Simulation summary

DFT-PBEsol run on BaPdZnAl(11-20) surface (space group No. 160), 6.5 Å slab finished: surface formation energy = 0.82 J m⁻²
hybrid DFT (HSE06) run on Mo2Ir3Rh3 (space group P-6m2), neutral Mo-on-Ir antisite, 24-atom cell, from the pure elements (remark: doubtful: it includes the strain energy of another functional's geometry) finished: E_form = 0.12 eV
BEEF-vdW run on Pd7SnP2 (space group Fmmm), (110) surface, 4.0 Å film (remark: doubtful) finished: density of states N(E) averaged over approximately E_F ± 0.2 eV = 0.468 states/eV per atom
DFT-PBEsol run on α-NiMoO4 (space group C2/m), Ta substituting for Ni (site 1 of 2), 1 in 4 (remark: doubtful: the moment doesn't fit the electron count, so bands are partly filled on this k-mesh) finished: net spin magnetic moment per cell = 3.509 Bohr magnetons, maximum local spin moment = 1.275 Bohr magnetons